r2SCAN+U and HSE06 predicts that Zr11VO24 [Pmm2, #25] has an ion-clamped dielectric constant of 4.85, a lattice contribution to the static dielectric constant of 48.0, a RI of 2.20, a Δn of 0.115, a normal-incidence reflectivity from ε∞ of 0.141 and an electronic polarizability αe of 54.1 Å³ per formula unit.